crystal; symmetry; theory; result
Fr(H2SeO3)(HSeO3); P1; DFT-r2SCAN; "average QTAIM atomic volume of Fr 40.3 Å3; average QTAIM atomic volume of H 1.4 Å3; average QTAIM atomic volume of Se 15.9 Å3; average QTAIM atomic volume of O 17.1 Å3"
La7CoAu2; C2/c; DFT-r2SCAN; "average QTAIM atomic volume of La 28.1 Å3; average QTAIM atomic volume of Co 23.7 Å3; average QTAIM atomic volume of Au 35.4 Å3"
La2PdGa7; P4mm; DFT-r2SCAN; "average QTAIM atomic volume of La 23.0 Å3; average QTAIM atomic volume of Pd 22.1 Å3; average QTAIM atomic volume of Ga 19.1 Å3"
Hf2Nb2Al3; P6/mmm; DFT-r2SCAN; "average QTAIM atomic volume of Hf 17.0 Å3; average QTAIM atomic volume of Nb 19.3 Å3; average QTAIM atomic volume of Al 17.3 Å3"
orthorhombic CsNiPu2S4; Cmcm; DFT-r2SCAN; "average QTAIM atomic volume of Cs 33.7 Å3; average QTAIM atomic volume of Ni 13.3 Å3; average QTAIM atomic volume of Pu 20.9 Å3; average QTAIM atomic volume of S 27.8 Å3"
Tb5Pd2In4; Pbam; DFT-r2SCAN; "average QTAIM atomic volume of Tb 19.0 Å3; average QTAIM atomic volume of Pd 25.0 Å3; average QTAIM atomic volume of In 30.8 Å3"
orthorhombic Sc11Ir4Al9; Cmmm; DFT-r2SCAN; "average QTAIM atomic volume of Sc 11.7 Å3; average QTAIM atomic volume of Ir 28.8 Å3; average QTAIM atomic volume of Al 22.8 Å3"
orthorhombic La6In5Sb; Immm; DFT-r2SCAN; "average QTAIM atomic volume of La 26.0 Å3; average QTAIM atomic volume of In 34.7 Å3; average QTAIM atomic volume of Sb 38.5 Å3"
rhombohedral BaCa(SeO4)2; R-3; DFT-r2SCAN; "average QTAIM atomic volume of Ba 24.2 Å3; average QTAIM atomic volume of Ca 12.2 Å3; average QTAIM atomic volume of Se 8.2 Å3; average QTAIM atomic volume of O 16.0 Å3"
Ba4AlP4; P42/nmc; r2SCAN+rVV10; "average QTAIM atomic volume of Ba 29.2 Å3; average QTAIM atomic volume of Al 6.4 Å3; average QTAIM atomic volume of P 39.8 Å3"
tetragonal CaNi2GeAs; I4mm; DFT-r2SCAN; "average QTAIM atomic volume of Ca 13.1 Å3; average QTAIM atomic volume of Ni 14.0 Å3; average QTAIM atomic volume of Ge 19.1 Å3; average QTAIM atomic volume of As 21.3 Å3"
trigonal La3Se2S; P-3m1; r2SCAN+rVV10; "average QTAIM atomic volume of La 23.2 Å3; average QTAIM atomic volume of Se 32.4 Å3; average QTAIM atomic volume of S 28.3 Å3"
orthorhombic MnScInTe3; Cmcm; r2SCAN+rVV10; "average QTAIM atomic volume of Mn 14.8 Å3; average QTAIM atomic volume of Sc 12.0 Å3; average QTAIM atomic volume of In 28.5 Å3; average QTAIM atomic volume of Te 39.7 Å3"
tetragonal La3Zn22; I4_1/amd; DFT-r2SCAN; "average QTAIM atomic volume of La 22.4 Å3; average QTAIM atomic volume of Zn 15.9 Å3"
orthorhombic MoPd2Pt3; Cmmm; DFT-r2SCAN; "average QTAIM atomic volume of Mo 12.4 Å3; average QTAIM atomic volume of Pd 14.2 Å3; average QTAIM atomic volume of Pt 16.5 Å3"
LaMn4Se8; R-3m; r2SCAN+rVV10; "average QTAIM atomic volume of La 23.0 Å3; average QTAIM atomic volume of Mn 10.9 Å3; average QTAIM atomic volume of Se 32.7 Å3"
cubic MgPtCuIn; F-43m; DFT-r2SCAN; "average QTAIM atomic volume of Mg 5.5 Å3; average QTAIM atomic volume of Pt 26.4 Å3; average QTAIM atomic volume of Cu 15.9 Å3; average QTAIM atomic volume of In 17.1 Å3"
trigonal K3Cr(AsO4)2; P-3m1; r2SCAN+U; "average QTAIM atomic volume of K 18.1 Å3; average QTAIM atomic volume of Cr 7.8 Å3; average QTAIM atomic volume of As 7.5 Å3; average QTAIM atomic volume of O 15.3 Å3"
tetragonal Ba2ZnO2F2; I4/mmm; DFT-r2SCAN; "average QTAIM atomic volume of Ba 23.8 Å3; average QTAIM atomic volume of Zn 9.3 Å3; average QTAIM atomic volume of O 12.6 Å3; average QTAIM atomic volume of F 16.3 Å3"
monoclinic Ba2ReO5(OH); Cm; DFT-r2SCAN; "average QTAIM atomic volume of Ba 23.2 Å3; average QTAIM atomic volume of Re 8.7 Å3; average QTAIM atomic volume of O 14.7 Å3; average QTAIM atomic volume of H 2.6 Å3"
tetragonal HfTi2Ni2; P4/mbm; DFT-r2SCAN; "average QTAIM atomic volume of Hf 18.0 Å3; average QTAIM atomic volume of Ti 10.9 Å3; average QTAIM atomic volume of Ni 18.0 Å3"
rhombohedral Mn2Cu4InSn; R-3m; DFT-r2SCAN; "average QTAIM atomic volume of Mn 12.5 Å3; average QTAIM atomic volume of Cu 14.2 Å3; average QTAIM atomic volume of In 17.4 Å3; average QTAIM atomic volume of Sn 19.2 Å3"
hexagonal Hf6MnGe2; P-62m; DFT-r2SCAN; "average QTAIM atomic volume of Hf 17.2 Å3; average QTAIM atomic volume of Mn 21.2 Å3; average QTAIM atomic volume of Ge 24.9 Å3"
Fr2KVF6; R-3m; r2SCAN+U; "average QTAIM atomic volume of Fr 36.9 Å3; average QTAIM atomic volume of K 18.3 Å3; average QTAIM atomic volume of V 7.7 Å3; average QTAIM atomic volume of F 15.2 Å3"
orthorhombic Lu6Ni2Sn; Immm; DFT-r2SCAN; "average QTAIM atomic volume of Lu 20.2 Å3; average QTAIM atomic volume of Ni 24.5 Å3; average QTAIM atomic volume of Sn 39.5 Å3"
tetragonal MnGaSi; I4/mmm; DFT-r2SCAN; "average QTAIM atomic volume of Mn 11.7 Å3; average QTAIM atomic volume of Ga 17.0 Å3; average QTAIM atomic volume of Si 10.8 Å3"
trigonal Pd2CuGa6; P-3m1; DFT-r2SCAN; "average QTAIM atomic volume of Pd 20.3 Å3; average QTAIM atomic volume of Cu 15.0 Å3; average QTAIM atomic volume of Ga 15.9 Å3"
NH4Sn(SO4)F; P21/c; r2SCAN+rVV10; "average QTAIM atomic volume of N 15.7 Å3; average QTAIM atomic volume of H 2.6 Å3; average QTAIM atomic volume of Sn 23.9 Å3; average QTAIM atomic volume of S 3.5 Å3; average QTAIM atomic volume of O 16.0 Å3; average QTAIM atomic volume of F 16.0 Å3"
hexagonal Y3Hf3Rh9Si2; P-62m; DFT-r2SCAN; "average QTAIM atomic volume of Y 14.1 Å3; average QTAIM atomic volume of Hf 13.3 Å3; average QTAIM atomic volume of Rh 20.7 Å3; average QTAIM atomic volume of Si 11.2 Å3"
Tl4Sn5S12; P-1; r2SCAN+rVV10; "average QTAIM atomic volume of Tl 31.1 Å3; average QTAIM atomic volume of Sn 15.9 Å3; average QTAIM atomic volume of S 27.6 Å3"
trigonal NaBiSnCl6; P-31c; r2SCAN+rVV10; "average QTAIM atomic volume of Na 8.9 Å3; average QTAIM atomic volume of Bi 20.3 Å3; average QTAIM atomic volume of Sn 22.4 Å3; average QTAIM atomic volume of Cl 33.4 Å3"
tetragonal NiRh18Zn10B8; P4/mbm; DFT-r2SCAN; "average QTAIM atomic volume of Ni 10.9 Å3; average QTAIM atomic volume of Rh 15.2 Å3; average QTAIM atomic volume of Zn 10.9 Å3; average QTAIM atomic volume of B 6.6 Å3"